formula & symmetry & case & method & remark & result \\
\hline
macedonite (PbTiO$_{3}$) & - & Cr-for-Ti substitution (Cr$_\text{Ti}$), sublattice concentration 1/8 & r2SCAN+rVV10 & - & total spin moment per cell 2 μ_B; highest spin magnetic moment among all atomic sites 1.757 μ_B \\
ferroelectric LiNbO3 & R3c & Si substituting for Li, 1 in 8 & PBEsol & doubtful: the moment doesn't fit the electron count, so bands are partly filled on this k-mesh & total spin moment per cell 1.547 μ_B; highest spin magnetic moment among all atomic sites 0.135 μ_B \\
MgAl$_{2}$O$_{4}$ & I4$_{1}$/amd, no. 141 & As-for-Mg substitution (As$_\text{Mg}$), sublattice concentration 1/4 & PBEsol & - & total spin moment per cell 0.999 μ_B; highest spin magnetic moment among all atomic sites 0.385 μ_B \\
tetragonal SiS$_{2}$ & - & Zn-for-Si substitution (Zn$_\text{Si}$), sublattice concentration 1/8 & LDA & doubtful: the moment doesn't fit the electron count, so bands are partly filled on this k-mesh & total spin moment per cell 1.802 μ_B; highest spin magnetic moment among all atomic sites 0.169 μ_B \\
Ca$_{2}$Br$_{3}$Cl & Pm, no. 6 & Ag-for-Ca substitution (Ag$_\text{Ca}$) (next to 5 Br and 1 Cl), sublattice concentration 1/8 & r2SCAN & - & total spin moment per cell 0.997 μ_B; highest spin magnetic moment among all atomic sites 0.323 μ_B \\
Ba$_{3}$Ti$_{2}$MnO$_{9}$ & P-3m1, no. 164 & neutral antisite Mn on the Ti sublattice (Mn$_\text{Ti}$), calculated in a cell of 45 atoms & HSE06 & - & total spin moment per cell 12 μ_B; highest spin magnetic moment among all atomic sites 2.715 μ_B \\
Cu$_{2}$CdSnTe$_{4}$ & I-42m, no. 121 & W-for-Cd substitution (W$_\text{Cd}$), sublattice concentration 1/4 & HSE06 & - & total spin moment per cell 1.999 μ_B; highest spin magnetic moment among all atomic sites 1.318 μ_B \\
Ta$_{2}$O$_{5}$ & Pmmn, no. 59 & Ce-for-Ta substitution (Ce$_\text{Ta}$), 25% Ce doping & r2SCAN & - & total spin moment per cell 0.945 μ_B; highest spin magnetic moment among all atomic sites 0.254 μ_B \\
Li$_{2}$TlMnBr$_{6}$ & P-1, no. 2 & neutral Br-site vacancy (V$_\text{Br}$) (site 3 of 3), calculated in a cell of 30 atoms & PBEsol & - & total spin moment per cell 13 μ_B; highest spin magnetic moment among all atomic sites 4.151 μ_B \\
double perovskite Ba2CdWO6 & Fm-3m & Ga substituting for Cd, 1 in 4 & PBEsol & doubtful & total spin moment per cell 0.259 μ_B; highest spin magnetic moment among all atomic sites 0.038 μ_B \\
orthorhombic CuGeO$_{3}$ & - & Co-for-Cu substitution (Co$_\text{Cu}$), sublattice concentration 1/6 & r2SCAN & not the ground state & total spin moment per cell 8 μ_B; highest spin magnetic moment among all atomic sites 2.606 μ_B \\
Ba$_{3}$Hf$_{2}$ZrO$_{9}$ & P-3m1, no. 164 & N-for-O substitution (N$_\text{O}$) (next to 1 Hf and 1 Zr), sublattice concentration 1/18 & r2SCAN & - & total spin moment per cell 1 μ_B; highest spin magnetic moment among all atomic sites 0.701 μ_B \\
MgC$_{2}$ & P4$_{2}$/mnm, no. 136 & As-for-Mg substitution (As$_\text{Mg}$), sublattice concentration 1/16 & HSE06 & - & total spin moment per cell 1 μ_B; highest spin magnetic moment among all atomic sites 0.350 μ_B \\
Rb$_{2}$Mn$_{3}$O$_{4}$ & P-1, no. 2 & Zn-for-Mn substitution (Zn$_\text{Mn}$) (site 2 of 2), sublattice concentration 1/12 & r2SCAN & not the ground state & total spin moment per cell 55 μ_B; highest spin magnetic moment among all atomic sites 4.175 μ_B \\
In$_{2}$GaAlSb$_{4}$ & P-4m2, no. 115 & neutral antisite Sb on the In sublattice (Sb$_\text{In}$) (site 3 of 3), calculated in a cell of 32 atoms & HSE06 & doubtful & total spin moment per cell 0.250 μ_B; highest spin magnetic moment among all atomic sites 0.028 μ_B \\
kawazulite (Bi$_{2}$Te$_{2}$Se) & - & Re-for-Bi substitution (Re$_\text{Bi}$), sublattice concentration 1/14 & r2SCAN+rVV10 & - & total spin moment per cell 2 μ_B; highest spin magnetic moment among all atomic sites 1.458 μ_B \\
stannite-type Cu$_{2}$CdSiTe$_{4}$ & - & Br-for-Te substitution (Br$_\text{Te}$), sublattice concentration 1/16 & PBEsol & - & total spin moment per cell 0.989 μ_B; highest spin magnetic moment among all atomic sites 0.238 μ_B \\
Sr$_{2}$CaMoO$_{6}$ & P2$_{1}$/c, no. 14 & K-for-Sr substitution (K$_\text{Sr}$), sublattice concentration 1/8 & PBEsol & - & total spin moment per cell 1 μ_B; highest spin magnetic moment among all atomic sites 0.121 μ_B \\
CoPdNi$_{2}$ & Cm, no. 8 & neutral antisite Co on the Pd sublattice (Co$_\text{Pd}$), calculated in a cell of 36 atoms & SOGGA & doubtful & total spin moment per cell 31.62 μ_B \\
Ba2In2O5 & Pmm2 & neutral Ba vacancy, 36-atom cell & PBEsol+D3(BJ) & doubtful: the moment doesn't fit the electron count, so bands are partly filled on this k-mesh & total spin moment per cell 1.556 μ_B; highest spin magnetic moment among all atomic sites 0.301 μ_B \\
CaF$_{2}$ & Pnma, no. 62 & Rh-for-Ca substitution (Rh$_\text{Ca}$), sublattice concentration 1/8 & LAK & - & total spin moment per cell 3 μ_B; highest spin magnetic moment among all atomic sites 2.549 μ_B \\
AgC4N3 & Cm & Co substituting for Ag, 1 in 4 & r2SCAN+D3(BJ) & - & total spin moment per cell 2 μ_B; highest spin magnetic moment among all atomic sites 1.934 μ_B \\
Hg3S2F2 & I213 & O substituting for F, 25% O & r2SCAN-L & - & total spin moment per cell 1 μ_B; highest spin magnetic moment among all atomic sites 0.537 μ_B \\
MgCdZnSe$_{3}$ & Imm2, no. 44 & Fe-for-Zn substitution (Fe$_\text{Zn}$), sublattice concentration 1/5 & DSH & - & total spin moment per cell 4 μ_B; highest spin magnetic moment among all atomic sites 3.735 μ_B \\